Calculated properties

r2SCAN meta-GGA run on tetragonal AlRh₄Fe₂Mg (P4/mmm) finished: average net Bader charge per Mg atom = 1.60 e, average net Bader charge per Fe atom = 0.66 e, average net Bader charge per Rh atom = -1.22 e, average net Bader charge per Al atom = 1.97 e
r2SCAN+rVV10 run on triclinic RuGd₆Cl₁₀ (P1̄) finished: zz component of the Ru electric-field-gradient tensor in its principal axis system = -19.8 ×10²¹ V/m², Ru quadrupolar asymmetry parameter ηQ = 0.18, abs(CQ) for Ru = 220 MHz, highest Ru NQR frequency = 65.6 MHz
r2SCAN meta-GGA run on cubic ZnRhCoMn (F4̄3m) finished: Zn 3d PDOS per atom integrated over occupied states = 10, barycentre of the filled part of the Zn 3d band referenced to the Fermi energy = -6.98 eV
r2SCAN meta-GGA run on tetragonal Pt₂YLa₂ (P4/mbm) finished: wavelength of the dip in R(λ) = 390 nm, minimum reflectance of the dip = 42 %
HSE06 hybrid DFT run on monoclinic Ba₂NiO₆H₆ (P2₁/c) finished: maximum absolute local magnetic moment on Ni (atomic-sphere integration) = 1.73 μ_B
r2SCAN+rVV10 run on rhombohedral Ca₂AgNaBr₆ (R3) finished: average electron effective mass = 0.39 mₑ
r2SCAN meta-GGA run on orthorhombic CoTa₂As (Amm2) finished: Ta 5d partial density of states at the Fermi level per eV per Ta atom = 0.55, Co 3d partial density of states at the Fermi level per eV per Co atom = 0.75, As 4s partial density of states at the Fermi level per eV per As atom = 0.009, As 4p partial density of states at the Fermi level per eV per As atom = 0.092
r2SCAN meta-GGA run on monoclinic ZnRh₂Ni₂ (C2/m) finished: zz component of the Ni electric-field-gradient tensor in its principal axis system = -1.48 ×10²¹ V/m², Ni quadrupolar asymmetry parameter ηQ = 0.72, abs(CQ) for Ni = 5.79 MHz, highest Ni NQR frequency = 3.14 MHz, zz component of the Rh electric-field-gradient tensor in its principal axis system = -1.20 ×10²¹ V/m², Rh quadrupolar asymmetry parameter ηQ = 0.51
r2SCAN meta-GGA run on orthorhombic Al₂Cu₃La (Cmcm) finished: electronic DOS at the Fermi energy = 0.43 per eV per atom
r2SCAN meta-GGA run on Li3AuO2 (P42/mnm) finished: energy offset between the first and second valence bands = 0.00 eV
r2SCAN+rVV10 run on tetragonal InMn₂AgSe₄ (I4̄2m) finished: modulus of rigidity = 13.0 GPa, Young's modulus E = 36.2 GPa, ν = 0.39, mass per unit volume = 5.18 g/cm^3, bulk modulus (K) = 54.1 GPa, universal anisotropic index = 0.93
r2SCAN+rVV10 run on tetragonal C₄H₁₂BrN (P4/nmm) finished: electron DOS mass mde = 0.94 mₑ, CB effective density of states at 300 K = 2.3e+19 cm^-3, ΔE to next CB = 0.75 eV, mh = 8.5 mₑ, hole DOS mass mdh = 18 mₑ, Nv at 300 K = 1.9e+21 cm^-3